First-principles data

Cr replacing Mg (Cr_Mg) (6-fold site) in Mg3Nb6O11 (space group P-3m1) (substituted fraction x = 1/6) was studied in vdW-DF2, where its maximum atom-resolved spin moment equals 2.434 Bohr magnetons.
Within vdW-DF2, Pb4ZnSnHg2Te8 (space group C2/m) (remark: doubtful: it includes the strain energy of another functional's geometry) is found to have a mixing energy relative to Pb2SnHgTe4 and Pb2ZnHgTe4 in the P2/m structure of 3.070 meV per atom.
Within DFT (PBEsol), the MnFeS3 (010) surface (space group P21/m) (slab thickness = 8.1 Å) (remark: doubtful) is found to have an electronic density of states near the Fermi level (within about 0.2 eV) of 0.655 states/eV per atom, a spin polarisation near the Fermi level of -4.38 % and a maximum atom-resolved spin moment of 2.136 Bohr magnetons.
Within DFT (PBEsol), S substituting for O (site 2 of 4) in IrBi3O7 (space group Cmcm) (1 in 28) is found to have an electronic density of states near the Fermi level (within about 0.4 eV) of 0.348 states/eV per atom.
A 2D form of bismuth diselenide (space group C2/m) (3 layers thick) was studied in TASK, where its electron affinity χ equals 3.30 eV.
Within SevenNet-l3i5 (machine-learned potential), AuCu3Sn4 (space group P-3m1) is found to have a V/N of 20.3 Å³/atom.
Te substituting for Bi in Cs2LiBi (space group Cmcm) (1 in 8) was studied in DFT (PBEsol), where its ΔE_sub equals -0.96 eV.
Within rev-vdW-DF2, a neutral H interstitial defect (H_i) in La2PdGe2 (space group C2/m) (30 atoms per supercell, pure elements as reference) (remark: doubtful: it includes the strain energy of another functional's geometry) is found to have a ΔE_f of -0.66 eV.